First-principles data

Q: What does GGA-PBE give for MoCoAl₄ in R-3m, rhombohedral?
A: The electronic density of states near the Fermi level (within about 0.2 eV) is 0.566 states/eV per atom.

Task: estimate the r²SCAN result for Ge₃Sn in P-4m2, tetragonal (remark: doubtful).
Answer: electronic density of states near the Fermi level (within about 0.2 eV) 0.030 states/eV per atom